1. cubic AgNbO3: r2SCANh formation energy -2.1 eV/atom
2. FeGe2Te3 (space group Cm, No. 8): r²SCAN formation energy 0.1 eV/atom
3. VOBr (space group R-3, No. 148): GGA-PBE density 4.11 g/cm³, energy above competing phases 163 meV/atom, cohesive energy 4.80 eV/atom [experiment: VOBr (Pmmn): density = 4.53 g/cm³ (X-ray density)]
4. U2MoOsC4 (space group Pmn2_1, No. 31): r²SCAN density 13.46 g/cm³, energy above competing phases 67 meV/atom, cohesive energy 7.11 eV/atom, states at Fermi level 0.63 per eV per atom